Calculated properties

Task: estimate the r²SCAN with a full core hole result for an O atom (neighbours In at 2.17 Å (which has 5 O), In at 2.18 Å (6 O), In at 2.25 Å (6 O), In at 2.31 Å (7 O)) in a-In2O3 (quenched structure 6, no defects, broadening of 1 eV, energy axis shifted so the ZnO peak matches experiment) (remark: not checked against measurements; a learned potential made the glass).
Answer: O K-edge absorption cross section at the 1st of 4 peaks 1.24 Mb, O K-edge absorption cross section at the 2nd of 4 peaks 0.60 Mb, O K-edge XANES peak cross-section (peak 3 of 4) 0.81 Mb and oxygen K-edge X-ray absorption cross section at peak 4 of 4 0.41 Mb

Task: estimate the rev-vdW-DF2 result for the band of the bend of CH bonded to two C and Hf (the 2nd highest in wavenumber of 6 such; 2 modes per cell) at the reacting site after the step O-H* + HfCp2Cl2 → O-Hf(C5H5)2Cl* + HCl on hydroxylated (-111)-oriented monoclinic HfO2 surface with 2.3 × 10¹⁴ terminal and 2.3 × 10¹⁴ bridging OH per cm² (1.3 nm² surface cell) (remark: such values missed their lab check in r2SCAN+rVV10; the product may have lower forms).
Answer: harmonic freq. (intensity-weighted avg.) 1254 cm^-1

Task: estimate the HISS result for Zr on Si's site next to a vacancy of Si in α-quartz SiO2 [P3221] (net spin 0 μB at charge -2 and 1 μB at charge -3, in a metastable form at charge -2) (remark: it has rearranged away from the named sites; the same atoms are lower as another defect; a lower electronic state was found; one charge is never the lowest (negative U); an unsure charge correction; one vibration describes it poorly; such values missed their lab check).
Answer: dimensionless Huang–Rhys coupling constant S for the defect relaxing in charge state -2 from its charge -3 geometry 66, 1D effective phonon energy ħΩ, charge -2, -2/-3 CCD 53 meV, dimensionless Huang–Rhys coupling constant S for the defect relaxing in charge state -3 from its charge -2 geometry 300 and 1D effective phonon energy ħΩ, charge -3, -2/-3 CCD 16 meV

Task: estimate the HSE06 result for V_O with added H near the a-ZrO2/a-Al2O3 interface (0.1 Å into the a-Al2O3 from interface 1) (remark: one site in one model; not checked against measurements).
Answer: binding energy Eb referenced to an isolated H atom, positive for a bound state, with the defect charge unchanged at -1 3.16 eV and H binding energy with EF at the conduction band edge of a-ZrO2 (free-atom reference, positive = bound) 3.16 eV

Task: estimate the rev-vdW-DF2//r²SCAN+rVV10 result for the reaction N-H* + SiHMe(OEt)2 → N-SiHMe(OEt)* + EtOH (first ligand exchange) on β-Si3N4(0001) surface with 6.0 NH2/nm² and 6.0 NH/nm² (cell area 1.50 nm²) (remark: r2SCAN+rVV10 missed its lab check on barriers; a higher saddle may lie on the way).
Answer: intrinsic activation energy (adsorbed state to transition state) 1.26 eV, relative energy of the TS (separated reactants = 0) 0.60 eV, Ea,rev (from adsorbed products) 0.65 eV and overall activation energy (maximum energy increase from any state to any later state, including desorption) 1.26 eV

Task: estimate the RPBE on r²SCAN geometries result for Pd migration by the vacancy mechanism in Nb4N3 [I4/mmm] (on Nb's site, paired with a vacancy of Nb) (remark: the same calculation in r2SCAN missed its lab check).
Answer: Q at fixed vacancy concentration 2.96 eV

Q: What does rev-vdW-DF2 give for the band of the Si-H stretch of SiH bonded to three Si (2 modes per cell) beside the reacting site before the step AsH3(g) → AsH2* + H* (at two bonded surface atoms (bare Ge and bare Ge)) on Si(110) covered with hydrogen except at the reacting site (1.3 nm² surface cell)?
A: The harmonic freq. (intensity-weighted avg.) is 2064 cm^-1.

Q: What does harmonic transition-state theory on rev-vdW-DF2 give for the loss of one O atom from adsorbed HCOOH to the Ru(0001) surface, leaving CHOH* and O*, at a CH3 precoverage of 5.9 per nm² (supercell area of 1.02 nm²) (remark: this method missed its lab check on clean surfaces' barriers)?
A: The lg(k_fwd/s⁻¹) at 200 °C is 2.2, the lg(k_fwd/s⁻¹) at 300 °C is 3.9 and the lg(k_fwd/s⁻¹) at 400 °C is 5.1.